Calculated properties

1. Y3AlGeO8 (space group Cm): r2SCAN meta-GGA formation enthalpy -3.04 eV atom⁻¹
2. Pb3Si3Ge2 (space group Pmm2, No. 25): optB88-vdW formation enthalpy 0.31 eV atom⁻¹
3. ZnAg3V2 (space group P4/mmm, No. 123): PBEsol+SOC (remark: not the ground state; doubtful: it includes the strain energy of another functional's geometry) formation enthalpy 0.27 eV atom⁻¹
4. Bi4O7 (space group P-1, No. 2): HSE06 hybrid DFT formation enthalpy -1.01 eV atom⁻¹
5. AlTa2 (space group Cmcm, No. 63): r2SCAN+D3(BJ) formation enthalpy -0.17 eV atom⁻¹; vs lab value: AlTa2 (P42/mnm): formation enthalpy -34.2 kJ/mol (298 K, Knudsen effusion mass spectrometry)
6. AlInMn4 (space group Cmmm, No. 65): r2SCAN meta-GGA (remark: doubtful: the reference from which the result counts may be unsound) formation enthalpy 0.34 eV atom⁻¹
7. CuZrHf (space group P4/nmm, No. 129): HSE06 hybrid DFT (remark: doubtful: it includes the strain energy of another functional's geometry) formation enthalpy -0.13 eV atom⁻¹
8. In4Ag2Ni (space group R-3m, No. 166): optB86b-vdW (remark: doubtful: it includes the strain energy of another functional's geometry) formation enthalpy 0.02 eV atom⁻¹
9. RhPtMo6 (space group Pm-3, No. 200): PET-OMAD-S (machine-learned potential) formation enthalpy -0.06 eV atom⁻¹
10. InAgAu2Cu (space group P3m1, No. 156): DFT (PBEsol) formation enthalpy 0.00 eV atom⁻¹
11. HfN2O6F2 (space group P-3m1, No. 164): rVV10 formation enthalpy -0.99 eV atom⁻¹
12. Sc2Te (space group P-3m1, No. 164): r2SCAN meta-GGA formation enthalpy -0.72 eV atom⁻¹
13. Zn3Hg2S2Te3 (space group Imm2, No. 44): r2SCAN meta-GGA formation enthalpy -0.47 eV atom⁻¹
14. ZnAuYLa (space group F-43m, No. 216): PET-OMat-S (machine-learned potential) formation enthalpy -0.57 eV atom⁻¹
15. Ru5Mo3 (space group P-6m2, No. 187): HSE06 hybrid DFT (remark: doubtful: it includes the strain energy of another functional's geometry) formation enthalpy 0.10 eV atom⁻¹
16. HgCd3S3Se (space group Amm2, No. 38): MACE-MPA-0 (machine-learned potential) formation enthalpy -0.51 eV atom⁻¹
17. MgLaSi (space group I41md, No. 109): r2SCAN meta-GGA formation enthalpy -0.50 eV atom⁻¹
18. InZnTlCl6 (space group P312, No. 149): PET-MAD-S 1.6 (machine-learned potential) formation enthalpy -1.36 eV atom⁻¹
19. IrTaSi2 (space group Pmc21, No. 26): HSE06 hybrid DFT formation enthalpy -0.38 eV atom⁻¹
20. HfS (space group F-43m): RPA@r2SCAN formation enthalpy -0.80 eV atom⁻¹
21. PdScSi (space group P63/mmc, No. 194): PET-MAD-S 1.6 (machine-learned potential) formation enthalpy -0.96 eV atom⁻¹
22. Ag3CuNb8 (space group I4mm, No. 107): PET-OMAD-S (machine-learned potential) formation enthalpy 0.11 eV atom⁻¹
23. CdHfN2 (space group I41/amd): r2SCAN+rVV10 formation enthalpy -0.98 eV atom⁻¹
24. Pt2PdCs2Se4 (space group Fmmm, No. 69): DFT-LDA (remark: doubtful: it includes the strain energy of another functional's geometry) formation enthalpy -0.70 eV atom⁻¹